Calculated properties

molybdenum diboride (MoB$_{2}$) [P6$_{3}$/mmc] / r2SCAN / computed energy band gap 0.00 eV [measured: MoB2 (phase not stated): band gap 0 eV (a metal, no gap)]
silicon carbide (SiC) [P6$_{3}$mc] / HSE06+D3 / computed energy band gap 3.29 eV [measured: SiC (α, P63mc): band gap 3.03 eV (0 K)]
GeSiO$_{4}$ [P3$_{1}$21] / G0W0 with spin-orbit coupling / computed energy band gap 8.20 eV
ScInSe$_{2}$ [R-3m] / G0W0 with spin-orbit coupling / computed energy band gap 0.88 eV
Pb3Ir2Te3 [R-3] / HSE06 / computed energy band gap 0.52 eV
Hf$_{3}$AlB$_{4}$ [P-6m2] / r2SCAN / computed energy band gap 0.00 eV
TlGa$_{2}$(BO$_{3}$)$_{3}$ [C2/c] / r2SCAN+rVV10 / computed energy band gap 3.11 eV
KLaNb$_{4}$O$_{12}$ [Pmn2$_{1}$] / r2SCAN / computed energy band gap 3.19 eV
hafnium oxysulfide (HfOS) [P2$_{1}$3] / GW (G0W0 from r2SCAN) / computed energy band gap 4.36 eV
Pr2NiO4 [I4/mmm] / HSE06 (remark: 4f levels left out) / computed energy band gap 2.34 eV
In$_{2}$Ti$_{4}$O$_{9}$ [P-1] / r2SCAN+rVV10 / computed energy band gap 1.10 eV
K$_{2}$AuBi [Cmcm] / HSE06 / computed energy band gap 1.45 eV
CaScAl$_{3}$O$_{7}$ [P2$_{1}$/c] / HSE06 / computed energy band gap 5.84 eV
W$_{12}$Te$_{2}$Se$_{11}$S$_{11}$ [P31m], start: r²SCAN / GW (G0W0 from r2SCAN) / computed energy band gap 1.06 eV
GdBi$_{11}$Ge$_{12}$Te$_{36}$ [P321] / HSE06 / computed energy band gap 0.92 eV
Tl4Y7UCl28 [P1] / HSE06 / computed energy band gap 2.54 eV
Li$_{2}$CdGeSe$_{4}$ [I-42m] / HSE06 / computed energy band gap 2.44 eV [measured: Li2CdGeSe4 (orthorhombic): band gap 2.5 eV]
Cs$_{4}$NiPtAs$_{4}$ [Amm2] / HSE06 / computed energy band gap 1.47 eV
Al3Si33BC36 [Cm] / DD-r2SCANH / computed energy band gap 3.27 eV
CsNaGeSi5As6 [P21/m] / DD-r2SCANH with spin-orbit coupling / computed energy band gap 2.18 eV
Cu2InBS4 [I-4] / HSE06 / computed energy band gap 2.46 eV
HgSe$_{3}$ [C2] / r2SCAN+rVV10 / computed energy band gap 0.92 eV
(NH$_{4}$)$_{2}$InCl$_{5}$·H$_{2}$O [Pnma] / HSE06 / computed energy band gap 4.84 eV
Ca$_{5}$Zn$_{12}$GaSb$_{12}$ [P-31m] / HSEsol / computed energy band gap 0.00 eV
FrDySe$_{2}$ [R-3m] / HSE06 (remark: 4f levels left out) / computed energy band gap 2.54 eV
Be$_{2}$AlCN [P6$_{3}$cm] / HSE06 / computed energy band gap 3.21 eV
Cs$_{8}$Pb$_{7}$SnO$_{12}$ [P1] / HSE06 / computed energy band gap 2.84 eV
tetragonal lead titanate / DD-r2SCANH with spin-orbit coupling / computed energy band gap 3.39 eV
PuMo$_{6}$S$_{8}$ [R-3] / r2SCAN / computed energy band gap 0.00 eV
TaWSe4 [P-3m1] / r2SCAN+D4 / computed energy band gap 0.00 eV
uranyl metavanadate (UV$_{2}$O$_{8}$) [Pnma] / HSE06 / computed energy band gap 3.92 eV
AcVO$_{4}$ [I4$_{1}$/a] / HSE06 / computed energy band gap 4.88 eV